DFT results

r²SCAN+SOC predicts that HfZr3N2 [P-3m1] has a DOS within ~0.4 eV of EF of 0.667 states/eV per atom.